Simulation summary

formula	space group	method	excess enthalpy over a mechanical mixture of I41/amd YBiO4 and I41/amd YTaO4 [meV per atom]
Y2TaBiO8	I-4m2, #119	r²SCAN	8.616